formula; space group; system; lab value; method; remark; result
CuFe₂Ni₃; No. 123; (110) plane strained biaxially by -1.5%; -; PBEsol; -; "lattice parameter a 2.487 Å; length of lattice vector c 10.35 Å; crystallographic density D_x 9.126 g/cc; average distance from each atom to its closest neighbor 2.431 Å; minimum distance from Ni to its nearest neighbors 2.421 Å; maximum first-shell Ni–neighbour separation r_max 2.499 Å"
Mg3Hg5S8; R3m; at 3 GPa; -; r2SCAN; -; harmonic mean of the directional hole effective masses 0.317 m_e
AuIn₂Ti; No. 123; -; -; SCAN+rVV10; -; atomic volume 18.5 Å^3/atom
Mn2CoAuSb2; P-4m2; -; -; PBEsol; -; "electronic DOS in a window of about ±0.2 eV centered on the Fermi energy 0.302 states/eV per atom; spin polarisation near the Fermi level 88.02 %; largest single-site spin moment (m_max) 3.550 μB"
Nb₃V; No. 63; -; -; PET-OMat-S (machine-learned potential); -; formation enthalpy 0.05 eV atom⁻¹
Au₂In₂Sn; No. 164; -; -; rMS-RPBEl; -; formation enthalpy -0.19 eV atom⁻¹
CdPb₄S₂Te₃; No. 8; under an applied pressure of 1 GPa; -; HSE06; -; theoretical lowest direct bandgap 1.135 eV
Cd₄P₂RbSb; No. 166; -; -; PET-OMat-S (machine-learned potential); -; atomic volume 28.5 Å^3/atom
HgSe₃Te₃Zn₅; No. 156; under +6.75% shear between [112̄0] and [11̄00]; -; HSE06; -; theoretical band-gap energy 0.98 eV
Br₆MgSr₂; No. 12; -; -; GLLB-SC; -; theoretical band-gap energy 6.34 eV
GaHfMn; No. 107; -; -; MACE-MPA-0 (machine-learned potential); doubtful: it relaxed to a cell whose proportions differ from the given one's by over 8%; "second-order elastic constant C44 61.25 GPa; Poisson's ratio (Voigt–Reuss–Hill average) 0.266; longitudinal acoustic velocity (polycrystalline average) 3.640 km s⁻¹; transverse wave speed c_T in a polycrystalline solid 2.054 km s⁻¹; Debye temperature Θ_D from the average sound velocity 268.4 K"
LaCoO₃ (lanthanum cobaltite); No. 167; (0001) plane strained biaxially by +0.5%; "unstrained LaCoO3 (R-3c): density = 7280 kg/m³ (298 K, from lattice constants); unstrained LaCoO3 (rhombohedral perovskite, R-3c): a = 5.446, c = 13.21 Å (powder, from acetate gel, fired at 600 C, XRD)"; r2SCAN; -; "lattice parameter a 5.455 Å; length of lattice vector c 12.91 Å; crystallographic density D_x 7.360 g/cc; average distance from each atom to its closest neighbor 2.029 Å; minimum distance from Co to its nearest neighbors 1.934 Å; maximum first-shell Co–neighbour separation r_max 1.934 Å"
Ag2ScGaS4; I-42m; -; -; WC; doubtful: it includes the strain energy of another functional's geometry; formation enthalpy -0.79 eV atom⁻¹
Ir₃Nb; No. 194; -; -; HISS+SOC; -; theoretical band-gap energy 0.00 eV
MoNiRuW; No. 25; +0.8% uniaxial strain parallel to [010]; -; PBEsol; -; atomic volume 13.8 Å^3/atom
CaO₆Sc₂Si; No. 9; -; -; SevenNet-l3i5 (machine-learned potential); -; atomic volume 12.9 Å^3/atom
Ba₆CuNi; No. 163; -; -; r2SCAN; -; atomic volume 50.3 Å^3/atom
CSe₂ (carbon diselenide); No. 60; -; -; HSE06+D3; -; "theoretical lowest direct bandgap 3.171 eV; harmonic mean of the directional hole effective masses 0.959 m_e"
GaPd₂Y₄Zn; No. 166; at the lattice parameters of Y₄Cu₂ZnGa; -; HSE06; -; theoretical band-gap energy 0.00 eV
anti-K2NiF4-type Bi₂Ca₄O; -; (100) plane strained biaxially by +4.5%; -; SOGGA11-X; -; theoretical band-gap energy 2.54 eV
In₄O₈Si; No. 12; -; -; LDA; -; theoretical lowest direct bandgap 1.316 eV
CoHfScZn; No. 99; -; -; MACE-MPA-0 (machine-learned potential); -; atomic volume 16.9 Å^3/atom
Ca5CrSe6; C2/m; -; -; PBEsol; -; formation enthalpy -1.67 eV atom⁻¹
Co₂FeNi; No. 119; -; -; r2SCAN; -; compression modulus 207 GPa